Computed values

adsorbed SOCl₂ on the hydroxylated (-111) surface of monoclinic HfO₂, with 2.3 terminal and 2.3 bridging OH groups per nm², non-dissociative adsorption, θ = 0.76 nm⁻²
functional: r2SCAN+rVV10
remark: partly dissociated, with a bond stretched by over 18%; at best metastable, as a reacted form is lower in r2SCAN+rVV10
surface distortion energy: 2.53 eV
E_def(adsorbate): 1.95 eV
adsorbate-surface interaction energy relative to the deformed fragments: -6.02 eV
nonlocal correlation contribution to the adsorption energy (dispersion): -0.45 eV
change in zero-point vibrational energy on adsorption: 0.06 eV
highest normal-mode wavenumber of the adsorbate in the harmonic approximation: 1223 cm-1

PH₃ adsorbed on low-cristobalite SiO₂(101) with a surface Si–CH₃ density of 4.9 nm⁻², non-dissociative adsorption, θ = 0.61 nm⁻²
functional: r2SCAN+rVV10
surface distortion energy: 0.00 eV
E_def(adsorbate): 0.00 eV
adsorbate-surface interaction energy relative to the deformed fragments: -0.18 eV
nonlocal correlation contribution to the adsorption energy (dispersion): -0.11 eV
change in zero-point vibrational energy on adsorption: 0.03 eV
highest normal-mode wavenumber of the adsorbate in the harmonic approximation: 2412 cm-1

RuCpEt(CO)2 adsorbed on TiN(111), with a full layer of O in the places of the next N, and H on one O in three, coverage 1.08 per nm², intact
functional: r2SCAN+rVV10
remark: an idealized termination
surface distortion energy: 0.04 eV
E_def(adsorbate): 0.04 eV
adsorbate-surface interaction energy relative to the deformed fragments: -1.02 eV
nonlocal correlation contribution to the adsorption energy (dispersion): -0.55 eV

SiMe3F adsorbed on bare anatase TiO2(101), non-dissociative adsorption, θ = 0.86 nm⁻²
functional: r2SCAN+rVV10
remark: at best metastable, as a reacted form is lower in r2SCAN+rVV10
surface distortion energy: 0.10 eV
E_def(adsorbate): 0.05 eV
adsorbate-surface interaction energy relative to the deformed fragments: -1.07 eV
nonlocal correlation contribution to the adsorption energy (dispersion): -0.33 eV

atomic O adsorbed on hydroxylated α-Al2O3(0001), with 15.3 bridging OH per nm², coverage of 0.73 × 10¹⁴ cm⁻²
functional: r2SCAN+rVV10
surface distortion energy: 0.48 eV
adsorbate-surface interaction energy relative to the deformed fragments: -1.64 eV
nonlocal correlation contribution to the adsorption energy (dispersion): -0.10 eV
change in zero-point vibrational energy on adsorption: 0.07 eV
highest normal-mode wavenumber of the adsorbate in the harmonic approximation: 952 cm-1

SiH3(NiPr2) adsorbed on bare Ru(0001), coverage 0.99 per nm², intact
functional: r2SCAN+rVV10
remark: at best metastable, as a reacted form is lower in r2SCAN+rVV10
surface distortion energy: 0.02 eV
E_def(adsorbate): 0.24 eV
adsorbate-surface interaction energy relative to the deformed fragments: -1.32 eV
nonlocal correlation contribution to the adsorption energy (dispersion): -0.73 eV

MoO₂Cl₂ on the Si(100)-(2×1):H surface, one H on every dimer atom, non-dissociative adsorption, θ = 0.85 nm⁻²
functional: r2SCAN+rVV10
remark: at best metastable, as a reacted form is lower in r2SCAN+rVV10
surface distortion energy: 0.02 eV
E_def(adsorbate): 0.03 eV
adsorbate-surface interaction energy relative to the deformed fragments: -0.49 eV
nonlocal correlation contribution to the adsorption energy (dispersion): -0.32 eV
change in zero-point vibrational energy on adsorption: 0.01 eV
highest normal-mode wavenumber of the adsorbate in the harmonic approximation: 1022 cm-1

atomic Cl adsorbed on hydroxylated β-Ga2O3(010), with 5.8 terminal OH and 5.8 bridging OH per nm², coverage of 0.73 × 10¹⁴ cm⁻²
functional: r2SCAN+rVV10
surface distortion energy: 0.44 eV
adsorbate-surface interaction energy relative to the deformed fragments: -1.44 eV
nonlocal correlation contribution to the adsorption energy (dispersion): -0.18 eV
change in zero-point vibrational energy on adsorption: 0.03 eV
highest normal-mode wavenumber of the adsorbate in the harmonic approximation: 192 cm-1

CO₂ adsorbate on a bare germanium (100) substrate, p(2×2) buckled-dimer surface, non-dissociative adsorption, θ = 0.78 nm⁻²
functional: r2SCAN+rVV10
surface distortion energy: 0.00 eV
E_def(adsorbate): 0.00 eV
adsorbate-surface interaction energy relative to the deformed fragments: -0.28 eV
nonlocal correlation contribution to the adsorption energy (dispersion): -0.14 eV
change in zero-point vibrational energy on adsorption: 0.01 eV
highest normal-mode wavenumber of the adsorbate in the harmonic approximation: 2397 cm-1

aniline adsorbed on clean Cu(111), non-dissociative adsorption, θ = 1.14 nm⁻²
functional: r2SCAN+rVV10
surface distortion energy: 0.06 eV
E_def(adsorbate): 0.02 eV
adsorbate-surface interaction energy relative to the deformed fragments: -1.25 eV
nonlocal correlation contribution to the adsorption energy (dispersion): -0.60 eV

SiF2 adsorbed on bare RuAl(110), coverage 1.00 per nm², intact
functional: r2SCAN+rVV10
surface distortion energy: 0.09 eV
E_def(adsorbate): 0.00 eV
adsorbate-surface interaction energy relative to the deformed fragments: -3.55 eV
nonlocal correlation contribution to the adsorption energy (dispersion): -0.23 eV
change in zero-point vibrational energy on adsorption: 0.06 eV
highest normal-mode wavenumber of the adsorbate in the harmonic approximation: 848 cm-1

SiH₄ on clean IrO₂(110), non-dissociative adsorption, θ = 0.83 nm⁻²
functional: r2SCAN+rVV10
remark: the thin slab distorts; at best metastable, as a reacted form is lower in r2SCAN+rVV10
surface distortion energy: 0.34 eV
E_def(adsorbate): 0.91 eV
adsorbate-surface interaction energy relative to the deformed fragments: -2.89 eV
nonlocal correlation contribution to the adsorption energy (dispersion): -0.27 eV
change in zero-point vibrational energy on adsorption: 0.10 eV
highest normal-mode wavenumber of the adsorbate in the harmonic approximation: 2289 cm-1

SiH₂Cl₂ on a β-Si₃N₄(0001) substrate with NH₂ and NH areal densities of 6.0 and 6.0 nm⁻², respectively, non-dissociative adsorption, θ = 0.67 nm⁻²
functional: r2SCAN+rVV10
surface distortion energy: 0.05 eV
E_def(adsorbate): 0.05 eV
adsorbate-surface interaction energy relative to the deformed fragments: -0.67 eV
nonlocal correlation contribution to the adsorption energy (dispersion): -0.31 eV
change in zero-point vibrational energy on adsorption: 0.04 eV
highest normal-mode wavenumber of the adsorbate in the harmonic approximation: 2387 cm-1

F adatom on GaN(0001) with 3/4 of the top-layer Ga atoms capped by NH₂ and 1/4 by NH₃, coverage of 0.95 × 10¹⁴ cm⁻²
functional: r2SCAN+rVV10
remark: the slab has an unscreened polarization field; at best metastable, as a reacted form is lower in r2SCAN+rVV10
surface distortion energy: 1.44 eV
adsorbate-surface interaction energy relative to the deformed fragments: -3.55 eV
nonlocal correlation contribution to the adsorption energy (dispersion): -0.05 eV
change in zero-point vibrational energy on adsorption: 0.05 eV
highest normal-mode wavenumber of the adsorbate in the harmonic approximation: 347 cm-1

CO on the rutile SnO₂(110) facet, hydroxylated with 4.7 terminal and 4.7 bridging OH per nm², non-dissociative adsorption, θ = 0.78 nm⁻²
functional: r2SCAN+rVV10
surface distortion energy: 0.03 eV
E_def(adsorbate): 0.00 eV
adsorbate-surface interaction energy relative to the deformed fragments: -0.24 eV
nonlocal correlation contribution to the adsorption energy (dispersion): -0.11 eV
change in zero-point vibrational energy on adsorption: 0.03 eV
highest normal-mode wavenumber of the adsorbate in the harmonic approximation: 2203 cm-1

HfI₄ adsorption on diamond(100)-(2 × 1) with both dimer atoms each bearing one H, non-dissociative adsorption, θ = 0.99 nm⁻²
functional: r2SCAN+rVV10
surface distortion energy: 0.00 eV
E_def(adsorbate): 0.00 eV
adsorbate-surface interaction energy relative to the deformed fragments: -0.52 eV
nonlocal correlation contribution to the adsorption energy (dispersion): -0.46 eV
change in zero-point vibrational energy on adsorption: 0.00 eV
highest normal-mode wavenumber of the adsorbate in the harmonic approximation: 219 cm-1

H₂ adsorbed on the bare (111) facet of Pt, non-dissociative adsorption, θ = 0.94 nm⁻²
functional: r2SCAN+rVV10
remark: at best metastable, as a reacted form is lower in r2SCAN+rVV10
surface distortion energy: 0.00 eV
E_def(adsorbate): 0.00 eV
adsorbate-surface interaction energy relative to the deformed fragments: -0.08 eV
nonlocal correlation contribution to the adsorption energy (dispersion): -0.05 eV
change in zero-point vibrational energy on adsorption: 0.03 eV
highest normal-mode wavenumber of the adsorbate in the harmonic approximation: 4244 cm-1

Mo(NtBu)2(NMe2)2 adsorbed on Mo(110), with half a layer of O in threefold hollows (2×1), non-dissociative adsorption, θ = 0.55 nm⁻²
functional: r2SCAN+rVV10
surface distortion energy: 0.55 eV
E_def(adsorbate): 1.80 eV
adsorbate-surface interaction energy relative to the deformed fragments: -4.92 eV
nonlocal correlation contribution to the adsorption energy (dispersion): -1.40 eV

In(NMe2)3 adsorbed on hydroxylated bixbyite In2O3(111), with 3.4 bridging OH per nm², coverage 0.56 per nm², intact
functional: r2SCAN+rVV10
remark: at best metastable, as a reacted form is lower in r2SCAN+rVV10; a bond of the surface opens
surface distortion energy: 1.31 eV
E_def(adsorbate): 1.41 eV
adsorbate-surface interaction energy relative to the deformed fragments: -6.04 eV
nonlocal correlation contribution to the adsorption energy (dispersion): -0.96 eV

SiMeCl3 adsorbed on bare Co(0001), coverage 1.19 per nm², intact
functional: r2SCAN+rVV10
remark: at best metastable, as a reacted form is lower in r2SCAN+rVV10
surface distortion energy: 0.03 eV
E_def(adsorbate): 0.01 eV
adsorbate-surface interaction energy relative to the deformed fragments: -0.61 eV
nonlocal correlation contribution to the adsorption energy (dispersion): -0.44 eV

BCl₃ adsorbed on Si₀.₅Ge₀.₅(100) with OH on the Si and H on the Ge of each dimer, on alternate sides of the row, non-dissociative adsorption, θ = 0.82 nm⁻²
functional: r2SCAN+rVV10
remark: one random arrangement of the alloy
surface distortion energy: 0.36 eV
E_def(adsorbate): 1.12 eV
adsorbate-surface interaction energy relative to the deformed fragments: -2.37 eV
nonlocal correlation contribution to the adsorption energy (dispersion): -0.36 eV
change in zero-point vibrational energy on adsorption: 0.02 eV
highest normal-mode wavenumber of the adsorbate in the harmonic approximation: 820 cm-1

atomic Cl adsorbed on GaAs(100)-(2×2), ending in As-S pairs, coverage of 0.78 × 10¹⁴ cm⁻²
functional: r2SCAN+rVV10
surface distortion energy: 0.71 eV
adsorbate-surface interaction energy relative to the deformed fragments: -2.94 eV
nonlocal correlation contribution to the adsorption energy (dispersion): -0.13 eV
change in zero-point vibrational energy on adsorption: 0.03 eV
highest normal-mode wavenumber of the adsorbate in the harmonic approximation: 325 cm-1